First-principles data

Sr2LaFe2O7 (space group I4/mmm) / r²SCAN+U / shear modulus: 81 GPa / Young's modulus: 207 GPa
BeSiSbP (space group #9) / r2SCAN / shear modulus: 59 GPa / Young's modulus: 141 GPa
Ge2VO6 (space group P42/mnm) / r²SCAN+U / shear modulus: 149 GPa / Young's modulus: 374 GPa
LiZn₂GaSe₄ (space group #121) / r2SCAN / shear modulus: 25 GPa / Young's modulus: 65 GPa